DFT results

formula  system  functional  effective coordination number of Ba  mean bond length of Ba [Å]  effective coordination number of Hf  mean bond length of Hf [Å]  effective coordination number of O  mean bond length of O [Å]
polar orthorhombic (Pca21) HfO2 with Ba on 6.25% of the cation sites and compensating vacancies on 3.12% of the O sites  clamped to the polar phase's (001) plane at 0% biaxial strain, in its own lowest orientation, one quasi-random Hf30Ba2O62 cell  r²SCAN+rVV10  6.7  2.600  6.5  2.125  3.2  2.126